DFT results

PET-OMat-S (machine-learned potential) run on HfNb2Si2 [P4/mbm], (100) surface, 10.2 Å film finished: surface energy = 2.40 J/m2
DFT-PBEsol run on CrBaO₄(100) [Pnma], 13.5 Å slab finished: surface energy = 0.47 J/m2